First-principles data

Within MACE-MPA-0 (machine-learned potential), the Ru-Rh-Co compound RuRhCo2 (R-3m, #166) is found to have an E_f of 0.15 eV atom⁻¹. Within LAK, Mn4SeTe3 (P4mm, #99) (on the lattice of Fe4SeTe3) is found to have a net spin moment of 1.23 μB/atom.